Computed values

At the time-dependent r2SCAN level, Fe2TiSi in Fm-3m, No. 225 shows a main peak of electron energy loss by TDDFT of 22.8 eV.

At the time-dependent r2SCAN level, Fe(SCN)2 in C2/m, No. 12 shows a main peak of electron energy loss by TDDFT of 20.2 eV.

According to time-dependent r2SCAN, VRh4Pt4 in I4/mmm has a main peak of electron energy loss by TDDFT of 33.8 eV.

At the time-dependent r2SCAN level, YMn2Si2 in I4/mmm, No. 139 shows a main peak of electron energy loss by TDDFT of 18.4 eV.

According to time-dependent r2SCAN, ordered Sn0.25Si0.75 in Pm-3m, No. 221 has a main peak of electron energy loss by TDDFT of 16.2 eV.

According to time-dependent r2SCAN, EuB2S4 in P21/c has a main peak of electron energy loss by TDDFT of 20.3 eV.

At the time-dependent r2SCAN level, CrIrO4 in Cmmm shows a main peak of electron energy loss by TDDFT of 31.1 eV.

At the time-dependent r2SCAN level, YCo9Si2 in I41/amd shows a main peak of electron energy loss by TDDFT of 21.6 eV.

At the time-dependent r2SCAN level, Fe5Al3 in Im-3m shows a main peak of electron energy loss by TDDFT of 20.1 eV.

At the time-dependent r2SCAN level, Fe4AlGe in P3m1, No. 156 shows a main peak of electron energy loss by TDDFT of 21.0 eV.

At the time-dependent r2SCAN level, MnIr6Ga5 in Immm, No. 71 shows a main peak of electron energy loss by TDDFT of 25.1 eV.

According to time-dependent r2SCAN, B2 HfCo in Pm-3m, No. 221 has a main peak of electron energy loss by TDDFT of 19.6 eV.

According to time-dependent r2SCAN, GdTe3 in Cmcm has a main peak of electron energy loss by TDDFT of 16.4 eV.

According to time-dependent r2SCAN, Mn2AlSi2 in C2/m, No. 12 has a main peak of electron energy loss by TDDFT of 20.0 eV.

According to time-dependent r2SCAN, CuCo4S8 in F-43m, No. 216 has a main peak of electron energy loss by TDDFT of 23.2 eV.

At the time-dependent r2SCAN level, Y4MnSe7 in Cm, No. 8 shows a main peak of electron energy loss by TDDFT of 17.7 eV.

At the time-dependent r2SCAN level, CoBe4 in I4/m, No. 87 shows a main peak of electron energy loss by TDDFT of 21.1 eV.

At the time-dependent LDA level, Fe5SiB2 in I4/mcm shows a main peak of electron energy loss by TDDFT of 24.5 eV.

According to time-dependent r2SCAN, perovskite CaMnO3 in Pnma, No. 62 has a main peak of electron energy loss by TDDFT of 35.7 eV.

At the time-dependent r2SCAN level, FeIr7 in Fm-3m shows a main peak of electron energy loss by TDDFT of 33.9 eV.

According to time-dependent r2SCAN, TiSi in Fm-3m has a main peak of electron energy loss by TDDFT of 18.4 eV.

At the time-dependent r2SCAN level, spinel LiTi2O4 in Fd-3m, No. 227 shows a main peak of electron energy loss by TDDFT of 26.1 eV.

At the time-dependent r2SCAN level, La3NiSi3 in Imm2, No. 44 shows a main peak of electron energy loss by TDDFT of 14.2 eV.

At the time-dependent r2SCAN level, Nb3B2 in P4/mbm, No. 127 shows a main peak of electron energy loss by TDDFT of 22.8 eV.

According to time-dependent r2SCAN, CdZnSi2P4 in I-42m, No. 121 has a main peak of electron energy loss by TDDFT of 17.5 eV.

According to time-dependent r2SCAN, Gd3MgO in Pm-3m has a main peak of electron energy loss by TDDFT of 13.4 eV.

According to time-dependent r2SCAN, Ca2RuIrO6 in C2/m, No. 12 has a main peak of electron energy loss by TDDFT of 36.8 eV.

At the time-dependent r2SCAN level, B2 GdAu shows a main peak of electron energy loss by TDDFT of 12.7 eV.

According to time-dependent r2SCAN, FeSiB in Cmcm has a main peak of electron energy loss by TDDFT of 21.8 eV.

According to time-dependent r2SCAN, ABW-type CsFeSiO4 has a main peak of electron energy loss by TDDFT of 23.0 eV.

At the time-dependent r2SCAN level, Si2BAs in I-42d, No. 122 shows a main peak of electron energy loss by TDDFT of 18.8 eV.

According to time-dependent r2SCAN, LiBC4N4 in P-43m, No. 215 has a main peak of electron energy loss by TDDFT of 19.5 eV.